Simulation summary

monoclinic AlF$_{32}$Ga$_{6}$In$_{8}$Mo [P2/m, no. 10] was studied in r²SCANh (remark: the magnetic order is undecided), where its net magnetic moment μ equals 0.06 Bohr magnetons per atom.
Within the study of doping limits (r²SCAN, against HSE06's band edges), monoclinic O$_{4}$PdSr$_{3}$ [P2/m, no. 10] is found to have a lowest Fermi level attainable by p-type doping, referenced to the VBM of -0.73 eV and an E$_{CBM}$ − E$_{pin}$ for n-type doping of 0.12 eV.
cubic Mg$_{13}$O$_{14}$Ti$_{3}$ [Pm$\bar{3}$m, no. 221] was studied in DFT (r2SCAN), where its shear modulus μ equals 123 GPa and its Young's modulus equals 293 GPa.
Within DFT (r2SCAN), tetragonal GeNdSc [I4/mmm, no. 139] is found to have an E$_{form}$ of -0.84 eV atom⁻¹.
trigonal KNbTe$_{2}$ [P31m, no. 157] was studied in r²SCAN+rVV10, where its ρ equals 5.50 g/cm3, its E$_{hull}$ (compound itself excluded from the hull) equals 56 meV per atom and its E$_{coh}$ equals 3.95 eV atom⁻¹.
Within DFT (r2SCAN), cubic CaCuMo$_{3}$Na$_{3}$O$_{12}$ [Ia$\bar{3}$, no. 206] is found to have a mean atomic volume of 13.8 Å³ per atom.
Within r²SCAN+U, monoclinic FeLi$_{3}$NiO$_{8}$Sc$_{3}$ [C2, no. 5] is found to have a ρ of 4.18 g/cm3 and an E$_{hull}$ (compound itself excluded from the hull) of 27 meV per atom.
monoclinic Br$_{7}$Cu$_{2}$H$_{4}$Mg$_{2}$N [Pc, no. 7] was studied in hybrid DFT (HSE06), where its theoretical E$_{gap}$ equals 3.55 eV.
tetragonal Be$_{2}$Si$_{2}$Sm [I4/mmm, no. 139] was studied in DFT (r2SCAN), where its ρ equals 4.90 g/cm3, its E$_{hull}$ (compound itself excluded from the hull) equals 105 meV per atom and its electronic density of states at the Fermi level N(E$_{F}$) equals 0.34 per eV per atom.
Within r²SCAN, Reuss's bound at 300 K, tetragonal OsSc$_{2}$ [I4/mmm, no. 139] is found to have a Reuss bulk modulus K$_{R}$ at room temperature (r2SCAN) of 69.0 GPa.
Within Boltzmann transport with scattering in proportion to the density of states (r²SCAN's bands fitted to HSE06's, with spin-orbit coupling), HfAl4C4 [P-3m1] (temperature: 300, bands: hse06, doping: 20) is found to have an n-type Seebeck coefficient S (n = 10²⁰ cm⁻³, T = 300 K, scattering rate ∝ DOS) of -98 μV/K and a Seebeck coefficient at room temperature and a hole concentration of 10²⁰ cm⁻³ (scattering rate proportional to the DOS) of 176 μV/K.
Within DFT (r2SCAN), BaB5C2N2H3 [Cm] is found to have a mean atomic volume of 10.1 Å³ per atom.
Within r²SCAN+rVV10, orthorhombic GeMo$_{2}$Nb$_{2}$S$_{8}$ [Imm2, no. 44] is found to have a maximum atomic magnetic moment μ$_{max}$ of 0.29 μ_B, a volume magnetization μ$_{0M}$ of 0.00 T and a magnetic energy difference ΔE = E$_{other}$ − E$_{FM}$ (lowest-energy other order) of -6 meV per magnetic atom.
Within r²SCAN+U+rVV10, In2W2O7 [P21/c] is found to have a shear modulus μ of 24 GPa and a Young's modulus of 63 GPa.
cubic Ge$_{2}$S$_{6}$Sc$_{7}$ [Fm$\bar{3}$m, no. 225] was studied in DFT (r2SCAN), where its ρ equals 3.65 g/cm3, its E$_{hull}$ (compound itself excluded from the hull) equals -20 meV per atom, its E$_{coh}$ equals 5.47 eV atom⁻¹ and its electronic density of states at the Fermi level N(E$_{F}$) equals 0.17 per eV per atom.
hexagonal SbSc$_{2}$Se [P6$_{3}$/mmc, no. 194] was studied in DFT (r2SCAN), where its net magnetic moment μ equals 0.00 Bohr magnetons per atom.